Computed values

- CmBr2 (No. 194): r2SCAN+rVV10 shifted to the HSE06 gap ordinary-ray index of refraction at a wavelength of 589 nm 2.65, refractive index along the c axis at 589 nm 2.15
- Ba3ZnPtO6 (No. 167): r2SCAN average QTAIM atomic volume of Ba 22.6 Å^3, average QTAIM atomic volume of Zn 10.9 Å^3, average QTAIM atomic volume of Pt 12.2 Å^3, average QTAIM atomic volume of O 13.2 Å^3